DFT results

| Compound | Space group | Case | Method | Remark | Result |
|---|---|---|---|---|---|
| Bi2Sb2SeTe5 | C2/m | Sn substituting for Bi, 1 in 6 | LDA | doubtful: it includes the strain energy of another functional's geometry | substitutional energy 0.17 eV |
| Cu2P(111) slab | Fm-3m, #225 | 6.2 Å thick film | HSE06 | doubtful: it includes the strain energy of another functional's geometry | surface energy per unit area 0.82 J m-2 |
| Ni12Zr2Si7 | P-3, #147 | As dopant on a Si site (6-fold site), 1 in every 14 substituted | HSE06 | - | substitutional energy 0.45 eV |
| PdKH(100) slab | Cmcm, #63 | 13.6 Å thick film | HSE06 | - | slab thickness d between the centres of the outermost atoms 10.84 Å; minimum distance between any two atoms 1.722 Å |
| Au4RhMg2 | I4/mmm, #139 | neutral Rh-on-Au antisite, cell size N_atoms = 28 | r2SCAN | - | D(E) averaged from about 0.4 eV below to about 0.4 eV above EF 0.459 states/eV per atom |
| LaTi2Ga4 | I4/mmm | (101) surface, 12.7 Å film | PET-OMAD-S (machine-learned potential) | - | surface energy per unit area 1.13 J m-2 |
| ordered Hg0.2Zn0.8Te | I-4m2, #119 | S dopant on a Te site (site 1 of 3), 1 in every 25 substituted | DD-RSH-CAM | - | theoretical widest gap in the density of states around EF 1.819 eV; theoretical energy separation between the highest filled and lowest empty states 1.819 eV |
| Sr2Ag2ZrS5 | C2/m | - | PET-MAD-S 1.6 (machine-learned potential) | - | cell volume per atom 22.6 Å3/atom |
| Mn2Cr3V3 | Pmmm, #47 | Sn dopant on a Cr site (next to 2 Cr and 6 V), 1 in every 12 substituted | SevenNet-l3i5 (machine-learned potential) | - | substitutional energy 1.97 eV |
| SnIrMnTi(110) slab | F-43m, #216 | 4.4 Å thick film | r²SCAN+rVV10 | doubtful: it includes the strain energy of another functional's geometry | surface energy per unit area 1.40 J m-2 |
| Al2GeSe(110) slab | I-42d, #122 | 4.1 Å thick film | r2SCAN | - | E_vac − E_CBM 3.70 eV |
| PbCdAsSb | Cc, #9 | - | SG4 | - | formation energy per atom 0.15 eV atom⁻¹ |